Calculated properties

rev-vdW-DF2 run on CH2CHOH adsorbed on Rh(111) finished: shortest interfacial C–Rh bond, adsorbate C to surface Rh = 2.10 angstrom, shortest interfacial O–Rh bond, adsorbate O to surface Rh = 2.27 angstrom, C-H bond length of the adsorbed species = 1.10 angstrom, d_C–C of the adsorbed species = 1.47 angstrom, C-O bond length of the adsorbed species = 1.44 angstrom, O-H bond length of the adsorbed species = 0.98 angstrom